ZrMnCu2S4 (Fmm2, no. 42), gallium incorporated on the manganese sublattice, 1/4 substitution; BEEF-vdW (remark: doubtful: the moment doesn't fit the electron count, so bands are partly filled on this k-mesh); net spin moment of the cell: 4.669 μB; largest spin moment on one atom: 4.024 μB